Simulation summary

1. trigonal Ga2Ni2MgY (space group P-3m1): DFT-r2SCAN density of states at the Fermi energy 0.62 per eV per atom
2. tetragonal Al2PdY3 (space group P4/mmm): DFT-r2SCAN number of electrons in occupied 4d states per Y atom 2.1, centroid of the occupied Y 4d PDOS (EF = 0) -2.20 eV, number of electrons in occupied 4d states per Pd atom 9.3, centroid of the occupied Pd 4d PDOS (EF = 0) -3.41 eV, number of electrons in occupied 3p states per Al atom 2.2, centroid of the occupied Al 3p PDOS (EF = 0) -2.20 eV